[DFT-PBEsol] ZrNbN2 [Pmma, #51], neutral N-site vacancy (V_N) (next to 2 Nb and 4 Zr), vs. pure elements, 32 atoms/cell: defect formation enthalpy ΔH_f = 3.27 eV
[RPBE] HfSeTe, neutral Se vacancy in a sheet, 36-atom cell, from the pure elements (remark: doubtful: it includes the strain energy of another functional's geometry): defect formation enthalpy ΔH_f = 3.50 eV
[MS2] Bi4Se3Te3 [Pm, #6], neutral Bi-site vacancy (V_Bi) (site 6 of 8), vs. pure elements, 40 atoms/cell (remark: doubtful: it includes the strain energy of another functional's geometry): defect formation enthalpy ΔH_f = 2.15 eV
[DFT-PBEsol] Sn2Ge3Si7 [P3m1, #156], neutral Ge-site vacancy (V_Ge) (site 2 of 3), vs. pure elements, 36 atoms/cell: defect formation enthalpy ΔH_f = 3.12 eV
[optB86b-vdW] Sn3Ge5 [P3m1, #156], neutral Sn antisite on the Ge site (Sn_Ge) (site 4 of 5), supercell size: 32 atoms, chemical potential limit: Sn-rich (remark: doubtful: it includes the strain energy of another functional's geometry): defect formation enthalpy ΔH_f = -0.05 eV
[DFT-PBEsol] Pb3Sn2S5 [C2/m, #12], neutral Pb-site vacancy (V_Pb) (site 2 of 2), vs. pure elements, 30 atoms/cell (remark: doubtful): defect formation enthalpy ΔH_f = 1.09 eV
[DFT-r2SCAN] TaNb3C4 [Pm-3m, #221], neutral Nb-site vacancy (V_Nb), vs. pure elements, 32 atoms/cell (remark: doubtful: it includes the strain energy of another functional's geometry): defect formation enthalpy ΔH_f = 4.21 eV
[r2SCAN+rVV10] TaWMo2Si8 [Pmmm, #47], neutral Si-site vacancy (V_Si) (next to 4 Mo, 5 Si and 1 Ta), vs. pure elements, 24 atoms/cell (remark: doubtful: it includes the strain energy of another functional's geometry): defect formation enthalpy ΔH_f = 3.04 eV
[DFT-r2SCAN] CsMnSb [P4/nmm, #129], neutral interstitial Mn (Mn_i), vs. pure elements, 24 atoms/cell (remark: doubtful: it includes the strain energy of another functional's geometry): defect formation enthalpy ΔH_f = 2.25 eV
[SevenNet-0 (machine-learned potential)] PtSn4 [C2/c], neutral Sn vacancy, 30-atom cell, Sn-rich: defect formation enthalpy ΔH_f = 0.45 eV
[DFT-PBE] InGaAlP3 [P3m1, #156], neutral P-site vacancy (V_P) (next to 3 Al and 1 Ga), vs. pure elements, 36 atoms/cell: defect formation enthalpy ΔH_f = 4.04 eV
[MACE-MPA-0 (machine-learned potential)] ScInO3 [P63/mmc, #194], neutral Sc antisite on the In site (Sc_In), vs. pure elements, 30 atoms/cell: defect formation enthalpy ΔH_f = -4.56 eV
[DFT-PBEsol] tetragonal Zr2Fe, neutral Fe-site vacancy (V_Fe), supercell size: 24 atoms, chemical potential limit: Fe-rich: defect formation enthalpy ΔH_f = 1.75 eV
[TPSS] B2 ruthenium monoaluminide, neutral Ru antisite on the Al site (Ru_Al), supercell size: 32 atoms, chemical potential limit: Al-rich (remark: doubtful: it includes the strain energy of another functional's geometry): defect formation enthalpy ΔH_f = 3.69 eV
[PET-OMat-S (machine-learned potential)] PdPtTe2 [P-3m1, #164], neutral Te antisite on the Pt site (Te_Pt), vs. pure elements, 36 atoms/cell: defect formation enthalpy ΔH_f = 1.69 eV
[DFT-PBEsol] theta-Al2O3 [C2/m], neutral O interstitial, 30-atom cell, Al-rich: defect formation enthalpy ΔH_f = 7.21 eV
[PBE+D3] Ge3N4 [I-43d], neutral Ge interstitial, 28-atom cell, N-rich (remark: doubtful: it includes the strain energy of another functional's geometry): defect formation enthalpy ΔH_f = 7.29 eV
[r2SCAN+rVV10] Sn2ZrPtS4Se4, neutral Sn antisite on the Se site (Sn_Se) (next to 1 Pt and 2 Sn) in a sheet, vs. pure elements, 36 atoms/cell (remark: doubtful: it includes the strain energy of another functional's geometry): defect formation enthalpy ΔH_f = 1.37 eV
[DFT-PBEsol] InGa3N4 [P3m1, #156], neutral H at an interstitial site (H_i), vs. pure elements, 32 atoms/cell: defect formation enthalpy ΔH_f = 1.41 eV
[SevenNet-l3i5 (machine-learned potential)] Ca2SnGe2 [P4/mbm, #127], neutral Sn antisite on the Ca site (Sn_Ca), vs. pure elements, 30 atoms/cell: defect formation enthalpy ΔH_f = 1.84 eV
[r2SCAN+rVV10] GeSiC2 [P-6m2, #187], neutral C-site vacancy (V_C) (next to 3 Si), vs. pure elements, 36 atoms/cell: defect formation enthalpy ΔH_f = 4.41 eV
[DFT-PBE] muriate of potash, neutral O at an interstitial site (O_i), supercell size: 32 atoms, chemical potential limit: Cl-rich: defect formation enthalpy ΔH_f = 1.22 eV
[DFT (LDA)] ZrTiSi4 [Amm2], neutral Si vacancy (site 4 of 4), 30-atom cell, from the pure elements (remark: doubtful: it includes the strain energy of another functional's geometry): defect formation enthalpy ΔH_f = 1.87 eV
[DFT-PBEsol] SiGe [Pmma, #51], neutral Si antisite on the Ge site (Si_Ge), supercell size: 32 atoms, chemical potential limit: Si-rich: defect formation enthalpy ΔH_f = 0.03 eV